crystal  space group  case  experiment  theory  computed band gap [eV]
Mn$_2$OF$_2$  C2/c  -  -  r²SCAN+U  2.1
Ca2PtGeP4  Cmmm  -  -  DFT-r2SCAN  0.0
K2Hg(TeO3)2  P-1  -  -  DFT-HSE06  4.1
PdGa2O5  R-3m  -  -  DFT-r2SCAN  1.8
ordered Cr$_2$Se$_{0.5}$S$_{2.5}$  C2  -  -  DFT-HSE06  1.2
olivine CoPO$_4$  -  -  -  r²SCAN+U  1.6
antifluorite K$_2$O  -  -  -  DFT-HSE06  3.1
NaCr$_2$W$_2$OF$_{11}$  C2  -  -  r²SCAN+U  2.5
VMnRu$_2$  Fm$\bar{3}$m  -  -  DFT-r2SCAN  0.0
Li6Mn2ON2S  P-1  -  -  DFT-HSE06  0.0
SrCd2O3  P-3m1  -  -  DFT-HSE06  2.2
In$_3$MoO$_6$  Ia$\bar{3}$  -  -  DFT-HSE06  1.2
AlMo$_3$O$_6$  R$\bar{3}$  -  -  DFT-r2SCAN  0.0
CaCu$_4$O$_3$  Ima2  -  -  DFT-r2SCAN  1.4
Zn$_{10}$Be$_3$Te$_{13}$  R3  -  -  DFT-HSE06  2.7
Mg$_2$NbN$_3$  R3c  -  -  DD-r²SCANH with spin-orbit coupling  2.8
MgBe10C4N2  R-3m  -  -  DFT-r2SCAN  2.0
3R-ZrCl$_2$  -  -  -  DFT-HSE06  1.4
LaBiPdS$_5$  Pmc2$_1$  -  -  r²SCAN+rVV10  0.0
In$_2$Al  P4/mbm  -  -  DFT-r2SCAN  0.0
GaTcO$_4$  I4$_1$md  -  -  DFT-HSE06  0.0
ZnScNb$_2$N$_5$  Cm  -  -  DFT-r2SCAN  0.5
Co$_6$B  P4/mbm  -  -  DFT-r2SCAN  0.0
LaSn$_2$  Cmmm  no spin  -  DFT-r2SCAN  0.0
Mn$_2$MoO$_6$  P$\bar{1}$  -  -  DFT-HSE06  2.9
Cu$_2$O(SO$_4$)  Fddd  -  -  DFT-HSE06  3.7
AgBS$_2$  I$\bar{4}$2d  -  -  DFT-HSE06  3.0
ScSiTe$_3$  R$\bar{3}$  -  -  DFT-HSE06  1.4
Fe$_2$O$_3$  Pc  -  Fe2O3 (α): band gap 2.2 eV (n-type)  r²SCAN+U  1.9
KBaZnFeO$_4$  P$\bar{1}$  -  -  DFT-HSE06  3.9
In2SnTe  I-42d  -  -  DFT-HSE06  0.3
LaNiO2  C2/m  -  -  r²SCANh  2.6